DFT results

Q: What does DFT (r2SCAN) give for Cs2LiBiF6 in Fm-3m?
A: The volume is 17.7 Å³ per atom.